Simulation summary

## N replacing O, with added H, close to the interface of the a-SiO₂/a-InGaZnO₄ heterostructure, model no. 2, 1.8 Å deep in a-SiO₂, measured from interface 1
HSE06 results
remark: one site in one model; the passivant doesn't stay bonded at the defect; this method missed its lab check
(+3/+2) charge transition level above the a-InGaZnO₄ VBM: 0.62 eV
(+2/0) charge transition level above the a-InGaZnO₄ VBM: 0.81 eV

## interstitial O near the interface of amorphous Al2O3 on amorphous InGaZnO4, 0.8 Å into the amorphous InGaZnO4 from interface 1, bonded to 1 O at charge +2, bonded to 1 Al + 1 Ga + 1 Zn at charge -2
HISS results
remark: one site in one model; a metastable level in HSE06; the same calculation in HSE06 missed its lab check
(+1/0) charge transition level above the a-InGaZnO₄ VBM: 2.01 eV